According to TM, La₂GaAl₂Ge [P6̄m2] has a formation enthalpy of -0.71 eV atom⁻¹.
At the r²SCAN+rVV10 level, Mg2Au5P2 [P4/mmm] shows a formation enthalpy of -0.13 eV atom⁻¹.
According to MACE-MPA-0+D3(BJ) (machine-learned potential), C₂N₂Te [Cmce] (remark: doubtful: it relaxed to a cell whose proportions differ from the given one's by over 8%) has a formation enthalpy of 0.64 eV atom⁻¹.
According to PET-OMat-S (machine-learned potential), Cs₂PdBi₂ [Cmcm] has a formation enthalpy of -0.37 eV atom⁻¹.
At the MACE-MPA-0 (machine-learned potential) level, Au3AsSe4 [P-43m] shows a formation enthalpy of 0.05 eV atom⁻¹.
According to DFT (PBEsol), HfWSiGe [P2₁/m] has a formation enthalpy of -0.29 eV atom⁻¹.
According to r²SCAN+SOC, Cu₂CdSnTe₄ [Aem2] (remark: doubtful: it includes the strain energy of another functional's geometry) has a formation enthalpy of -0.21 eV atom⁻¹.
At the hybrid DFT (HSE06) level, Mg4CrSTe4 [I-4] (remark: doubtful: it includes the strain energy of another functional's geometry) shows a formation enthalpy of -0.96 eV atom⁻¹.
At the hybrid DFT (HSE06) level, Mg2Ni2Si3 [C2/m] (remark: doubtful: it includes the strain energy of another functional's geometry) shows a formation enthalpy of -0.37 eV atom⁻¹.
According to LAK, TaWN₂ [P3̄m1] (remark: doubtful: it includes the strain energy of another functional's geometry) has a formation enthalpy of -0.51 eV atom⁻¹.
At the LAK level, TiVO₄ [I4̄m2] (remark: doubtful: it includes the strain energy of another functional's geometry) shows a formation enthalpy of -3.01 eV atom⁻¹.
At the hybrid DFT (HSE06) level, AgAu2Sn [Cmc21] shows a formation enthalpy of -0.01 eV atom⁻¹.
According to DFT (PBEsol), SrAu₃Ni₂ [P6/mmm] has a formation enthalpy of -0.27 eV atom⁻¹.
At the DFT (r2SCAN) level, CaFeRhP₂ [C2] shows a formation enthalpy of -0.90 eV atom⁻¹.
At the WC level, Li2CaAg2As2 [R-3m] (remark: doubtful: it includes the strain energy of another functional's geometry) shows a formation enthalpy of -0.64 eV atom⁻¹.
According to RPA@r²SCAN, BaYAlO₄ [I4mm] (remark: doubtful: it includes the strain energy of another functional's geometry) has a formation enthalpy of -3.39 eV atom⁻¹.
According to hybrid DFT (HSE06), TaIrCu₄ [F4̄3m] has a formation enthalpy of -0.14 eV atom⁻¹.
According to hybrid DFT (HSE06), CoPdSi [P4/nmm] (remark: doubtful: it includes the strain energy of another functional's geometry) has a formation enthalpy of -0.34 eV atom⁻¹.
According to DFT (r2SCAN), Co4MgIn3 [P4/mmm] has a formation enthalpy of 0.24 eV atom⁻¹.
At the MACE-MPA-0 (machine-learned potential) level, Zr2MoSi2 [C2/m] shows a formation enthalpy of -0.70 eV atom⁻¹.
According to hybrid DFT (HSE06), Sr2IrCoSi2 [P-4m2] has a formation enthalpy of -0.58 eV atom⁻¹.
At the DFT (r2SCAN) level, BiVF₆ [R3̄] shows a formation enthalpy of -2.90 eV atom⁻¹.
According to DFT-LDA, CdZn₄S₂Se₃ [Imm2] has a formation enthalpy of -0.73 eV atom⁻¹.
At the DFT (PBEsol) level, InGa₂AlSb₄ [Aem2] shows a formation enthalpy of -0.10 eV atom⁻¹.
According to DFT (PBEsol), C₅H₁₀N₂Se₂ [C2/c] (remark: doubtful: it includes the strain energy of another functional's geometry) has a formation enthalpy of -0.05 eV atom⁻¹.
At the rev-vdW-DF2 level, PbSnTe₂ [P1] shows a formation enthalpy of -0.31 eV atom⁻¹.
According to DFT-LDA, Mg₂Hg₂ZnTe₅ [R3m] (remark: doubtful: it includes the strain energy of another functional's geometry) has a formation enthalpy of -0.32 eV atom⁻¹.
According to PBEsol+D3, In₂Al₂SbAs₃ [Cmmm] (remark: doubtful: it includes the strain energy of another functional's geometry) has a formation enthalpy of -0.07 eV atom⁻¹.
According to DFT (r2SCAN), Lu₂Pd₅B₄ [Fmmm] has a formation enthalpy of -0.38 eV atom⁻¹.
At the RPA@PBEsol level, Pd₅Pt [P6̄2m] (remark: doubtful: it includes the strain energy of another functional's geometry) shows a formation enthalpy of 0.01 eV atom⁻¹.
At the vdW-DF2 level, MoTi₃NiSi₇ [Pmm2] (remark: doubtful: it includes the strain energy of another functional's geometry) shows a formation enthalpy of 0.12 eV atom⁻¹.
At the DFT-LDA level, Ca₃Zn₂As₄ [C2/m] shows a formation enthalpy of -0.92 eV atom⁻¹.